DFT results

crystal & symmetry & theory & hole effective mass along a direction 16° from [10$\bar{1}$] [m_0] & hole effective mass along a direction 11° from [101] [m_0] & hole effective mass along [010] [m_0] \\
\hline
BaSr$_{2}$OsO$_{6}$(O$_{2}$) & P2/m, No. 10 & r2SCAN & 3.6 & 4.7 & 8.0 \\